adsorbed BH on Rh(211) / rev-vdW-DF2 / shortest bond from adsorbate B to surface Rh: 2.03 Å / shortest bond from adsorbate H to surface Rh: 1.86 Å / B-H bond length within the adsorbate: 1.48 Å